First-principles data

crystal	system	theory	remark	log10 of the rate constant in cm³ molecule⁻¹ s⁻¹ (100 °C, singlet path, high-pressure limit)	log10 of the rate constant in cm³ molecule⁻¹ s⁻¹ (200 °C, singlet path, high-pressure limit)	log10 of the rate constant in cm³ molecule⁻¹ s⁻¹ (300 °C, singlet path, high-pressure limit)	log10 of the rate constant in cm³ molecule⁻¹ s⁻¹ (400 °C, singlet path, high-pressure limit)
gas-phase reaction MoCp2 + SiF(OH)(OSiH3)2 → MoH(OSiF(OSiH3)2)Cp2	second reactant: a molecular model of a silanol beside a fluoride; surface modeled: silica	transition-state theory with Eckart tunneling on PBE0-D3(BJ)//ωB97X-D3(BJ)	not checked against measurements; needs a change of spin, so may be far slower; another path, which needs no crossing of spins, may set the rate	-20.1	-19.6	-19.2	-18.9